First-principles data

With HSE, we obtain for alpha-strontium metatantalate a theoretical band gap of 4.86 eV. Experimentally, SrTa2O6 (Pnma) has a band gap of 4.4 eV (orthorhombic).

With HSE, we obtain for the sodium copper silver antimonide Na4CuAgSb2 (Pmma, No. 51) a theoretical band gap of 1.01 eV.